First-principles data

Crystal; Case; Functional; Remark; Solution energy relative to hexagonal La2O3, H2O and monoclinic HfO2 [eV per La]
freestanding (-111)-oriented monoclinic HfO2 (P21/c) thin film with a thickness of 6 cation layers; with 2 H2O taken up on each face, doped with 1 La for Hf and 1 interstitial H per 44 Å² cell, dopants in the middle layers; r²SCAN on r²SCAN+rVV10 geometries; not checked against measurements; 1.088